Calculated properties

When β-cristobalite SiO$_{2}$ [I$\bar{4}$2d] (+2% uniaxial deformation along [001]) is calculated with r2SCAN meta-GGA, the hole mass (harmonic mean over directions) is 3.203 m_e.

We ran GGA-PBE on rutile GeO$_{2}$ [P4$_{2}$/mnm] and found that its hole mass (harmonic mean over directions) is 1.332 m_e.

When griceite (LiF) is calculated with GGA-PBEsol (remark: doubtful), the hole mass (harmonic mean over directions) is 2.296 m_e.

When Cd2STe [P-4m2] is calculated with rev-vdW-DF2, the hole mass (harmonic mean over directions) is 0.132 m_e.

We ran GGA-PBE on Ca4SO3 [Pm-3m] and found that its hole mass (harmonic mean over directions) is 0.727 m_e.

We ran GGA-PBEsol on zinc-blende CdS (+2.4% biaxial strain parallel to (001), zero out-of-plane strain) and found that its hole mass (harmonic mean over directions) is 0.263 m_e and its mean in-plane stress, positive in tension is 2.812 GPa. In the lab, unstrained CdS (P63mc) shows a hole mass of 0.8 m_e (density-of-states).

We ran r2SCAN+rVV10 on rhombohedral KAsS$_{2}$ [R$\bar{3}$m] and found that its hole mass (harmonic mean over directions) is 1.142 m_e.

When tetragonal CdZn$_{2}$S$_{3}$ [I$\bar{4}$m2] is calculated with revPBE, the hole mass (harmonic mean over directions) is 0.368 m_e.

When rhombohedral NaInO$_{2}$ [R$\bar{3}$m] (-2.25% uniaxial deformation along [0001]) is calculated with PBE+D4 (remark: doubtful), the hole mass (harmonic mean over directions) is 1.573 m_e.

When rhombohedral NaYSe$_{2}$ [R$\bar{3}$m] is calculated with GGA-PBE, the hole mass (harmonic mean over directions) is 0.440 m_e.

When chalcopyrite LiGaTe2 [I-42d] is calculated with optB88-vdW, the hole mass (harmonic mean over directions) is 0.316 m_e.

We ran GGA-PBE on tetragonal CdAs$_{2}$ [I4$_{1}$22] (at a pressure of 1.5 GPa) (remark: doubtful: the gap is so narrow that the bands may be inverted) and found that its hole mass (harmonic mean over directions) is 0.178 m_e. When CdAs2 (tetragonal, I4122) at ambient pressure is measured, the hole mass is 0.346 m_e (single crystal, transverse, cyclotron resonance).